With PBE0-D3(BJ), we obtain for the gas-phase reaction TaO(NMe2)3 → Ta(O)H(NMe2)2 + MeN=CH2 (remark: not checked against measurements) a ΔH^‡(298 K), single step of 201.5 kJ mol⁻¹ and a one-step activation entropy at 298 K and 1 bar of -1 J/(mol K).

Calculations on the oxo-transfer reaction CrO2Cl2 + CO → CrOCl2 + CO2 in the gas phase with r2SCAN-D4//ωB97X-D3(BJ) (remark: the same calculation in ωB97M-V missed its lab check on activation energies; spin-contaminated) yield a ΔH‡(298 K) relative to separated reactants on the singlet surface of 58.3 kJ mol⁻¹.

Calculations on the gas-phase reaction TeH(tBu) → TeH2 + Me2C=CH2 with PBE0-D3(BJ) (remark: not checked against measurements) yield a ΔH^‡(298 K), single step of 178.4 kJ mol⁻¹ and a one-step activation entropy at 298 K and 1 bar of 36 J/(mol K).

With PBE0-D3(BJ)//ωB97X-D3(BJ), we obtain for the gas-phase addition of CH3OH to iridium mono(acetylacetonate) producing IrH(CH3O)(acac) (acac: acetylacetonate) (remark: the same calculation in ωB97M-V missed its lab check on activation energies) a ΔH‡(298 K) relative to separated reactants on the singlet surface of -71.4 kJ mol⁻¹.

With PW6B95-D3(BJ)//ωB97X-D3(BJ), we obtain for gas-phase silyl group transfer between SiH3N(CH3)2 and SiH2Cl2 producing SiH3SiHCl2 and HN(CH3)2 (remark: not checked against measurements) a ΔH‡(298 K) relative to separated reactants on the singlet surface of 131.6 kJ mol⁻¹.

Calculations on the gas-phase oxidative addition of NH3 to MoCl4 to form MoH(NH2)Cl4 with PW6B95-D3(BJ)//ωB97X-D3(BJ) (remark: the same calculation in ωB97M-V missed its lab check on activation energies) yield a ΔH‡(298 K) relative to separated reactants on the singlet surface of 163.7 kJ mol⁻¹.

Calculations on the formation of WH(SiH3O)Cl4 from WOCl4 and SiH4 via gas-phase addition with PW6B95-D3(BJ)//ωB97X-D3(BJ) (remark: not checked against measurements) yield a ΔH‡(298 K) relative to separated reactants on the singlet surface of 90.8 kJ mol⁻¹.

Calculations on the gas-phase oxidative addition of SiH2Cl2 to RhCl(PF3) to form Rh(SiH2Cl)Cl2(PF3) with PBE0-D3(BJ)//ωB97X-D3(BJ) (remark: the same calculation in ωB97M-V missed its lab check on activation energies) yield a 298 K activation enthalpy for the triplet channel measured from the separated-reactant asymptote of 16.7 kJ mol⁻¹.

Calculations on the gas-phase reaction AlH2(CH3CH(CH3)O) → AlH2(CH3) + CH3CHO with PBE0-D3(BJ) (remark: the same calculation in ωB97M-V missed its lab check on main-group barriers; the saddle lies below the separated products) yield a ΔH‡_298 (single step) of 150.0 kJ mol⁻¹ and a ΔS‡(298 K, 1 bar), single step of -5 J/(mol K).

Calculations on the gas-phase reaction P(iBu)3 → PH(iBu)2 + Me2C=CH2 with CCSD(T)//PBE0-D3(BJ) (remark: not checked against measurements) yield a ΔH^‡(298 K), single step of 308.8 kJ mol⁻¹.

Calculations on the gas-phase reaction Ni(EtCp)2 → NiH(EtCp) + cyclo[C(CHCH3)CHCHCHCH] with RPBE//ωB97M-V (remark: the same calculation in ωB97M-V missed its lab check on main-group barriers; the saddle lies below the separated products; a bond opens before this saddle, over an unknown barrier) yield a ΔH‡_298 (single step) of 181.1 kJ mol⁻¹.

With PBE0-D3(BJ), we obtain for the gas-phase reaction AlH2(CH3) → AlH + CH4 (remark: the same calculation in ωB97M-V missed its lab check on main-group barriers) a ΔH‡_298 (single step) of 292.1 kJ mol⁻¹ and a ΔS‡(298 K, 1 bar), single step of -2 J/(mol K).